First-principles data

r2SCAN+rVV10 run on triclinic C16H19CrS2 in P-1 finished: average Bader volume per Cr atom = 10.4 Å³, average Bader volume per C atom = 10.0 Å³, average Bader volume per H atom = 6.6 Å³, average Bader volume per S atom = 26.4 Å³
r2SCAN run on V2GaN MAX phase finished: average Bader volume per V atom = 9.7 Å³, average Bader volume per Ga atom = 17.5 Å³, average Bader volume per N atom = 9.7 Å³
r2SCAN+rVV10 run on monoclinic PdGeS3 in C2/m finished: average Bader volume per Pd atom = 18.3 Å³, average Bader volume per Ge atom = 12.7 Å³, average Bader volume per S atom = 25.3 Å³
r2SCAN run on monoclinic Pd2Au3Al2 intermetallic in C2/m finished: average Bader volume per Pd atom = 19.1 Å³, average Bader volume per Au atom = 19.7 Å³, average Bader volume per Al atom = 6.6 Å³
r2SCAN run on orthorhombic lanthanum thorium sulfide (La2ThS5) in Pnma finished: average Bader volume per La atom = 20.8 Å³, average Bader volume per Th atom = 20.0 Å³, average Bader volume per S atom = 26.7 Å³
r2SCAN+rVV10 run on triclinic C26H16N8O2 in P-1 finished: average Bader volume per C atom = 9.6 Å³, average Bader volume per H atom = 5.6 Å³, average Bader volume per O atom = 17.6 Å³, average Bader volume per N atom = 18.1 Å³
r2SCAN run on Al2S3 in C2/m finished: average Bader volume per Al atom = 5.0 Å³, average Bader volume per S atom = 28.1 Å³
r2SCAN run on orthorhombic lanthanum magnesium gold silicide (La3Mg2Au2Si4) in Immm finished: average Bader volume per La atom = 22.8 Å³, average Bader volume per Mg atom = 6.9 Å³, average Bader volume per Au atom = 27.1 Å³, average Bader volume per Si atom = 28.0 Å³
r2SCAN+rVV10 run on monoclinic C10H7BrN2 in P2_1/c finished: average Bader volume per C atom = 9.9 Å³, average Bader volume per H atom = 5.8 Å³, average Bader volume per N atom = 17.9 Å³, average Bader volume per Br atom = 35.1 Å³
r2SCAN run on orthorhombic Cr2Pd6Au intermetallic in Fmmm finished: average Bader volume per Cr atom = 10.8 Å³, average Bader volume per Pd atom = 16.0 Å³, average Bader volume per Au atom = 17.7 Å³
r2SCAN+rVV10 run on rhombohedral AlSe (aluminium monoselenide) in R3m finished: average Bader volume per Al atom = 9.5 Å³, average Bader volume per Se atom = 37.2 Å³
r2SCAN run on TiPtAl in P-62c finished: average Bader volume per Ti atom = 10.2 Å³, average Bader volume per Pt atom = 30.0 Å³, average Bader volume per Al atom = 7.3 Å³
r2SCAN+U run on triclinic V7(PO4)6 in P-1 finished: average Bader volume per V atom = 9.5 Å³, average Bader volume per P atom = 2.7 Å³, average Bader volume per O atom = 13.7 Å³
r2SCAN run on Ba8PdAg2 in C2/m finished: average Bader volume per Ba atom = 49.7 Å³, average Bader volume per Pd atom = 49.7 Å³, average Bader volume per Ag atom = 56.4 Å³
r2SCAN run on monoclinic RbBa2TeO6 in P2_1/c finished: average Bader volume per Rb atom = 23.0 Å³, average Bader volume per Ba atom = 25.3 Å³, average Bader volume per Te atom = 8.4 Å³, average Bader volume per O atom = 16.0 Å³
r2SCAN run on orthorhombic AgIn3Sn2 intermetallic in Cmmm finished: average Bader volume per Ag atom = 21.5 Å³, average Bader volume per In atom = 25.7 Å³, average Bader volume per Sn atom = 26.7 Å³